Simulation summary

rhombohedral ordered AlSb0.8P0.2 (space group R3m); r²SCAN+rVV10; magnetic moment 0.00 μB/atom
Mg2SnO4 (space group Cmmm); r²SCAN+rVV10; volume 11.4 Å³/atom